First-principles data

Compound  Symmetry  System  Method  Result
ZrWTc$_2$  #225  (110) face  r2SCAN+rVV10  γ$_{surf}$ 3.10 J/m^2
In2O3: In2O3 with 1 Ga, 1 O and 1 H added, and 1 In removed, in charge state +1, structure 5a73bb  -  -  r2SCAN  energy relative to the starting structure -0.37 eV
MnIBr  #17  -  r2SCAN+rVV10  calculated VBM–CBM gap 3.07 eV
dimerized H$_2$N–Si(CH$_2$)–Si–H surface strained by +1.5%  -  -  PBE  strain and steric energy 1.07 eV per dimer